Calculated properties

## monoclinic ZrO2 in P21/c, Ag on Zr's site, charge -1
DFT (r2SCAN) results
remark: such values missed their lab check, which had only other elements
Zr 3d binding energy shift relative to defect-free bulk in the initial-state approximation (single atom 3.0 Å from the defect centre): -0.05 eV
Zr 3d binding energy shift relative to defect-free bulk in the initial-state approximation (single atom 3.3 Å from the defect centre): -0.08 eV
Zr 3d binding energy shift relative to defect-free bulk in the initial-state approximation (single atom 3.5 Å from the defect centre): -0.35 eV
mean Zr 3d BE shift vs. defect-free bulk in the initial-state approximation (2 atoms 3.6 Å from the defect centre, lower-valued of 2 groups at this distance): -0.25 eV
initial-state Zr 3d core-level binding energy shift relative to the pristine crystal for an atom 3.6 Å from the defect center (higher value of 2 inequivalent site types at that distance): -0.15 eV
Zr 3d binding energy shift relative to defect-free bulk in the initial-state approximation (single atom 4.0 Å from the defect centre): -0.47 eV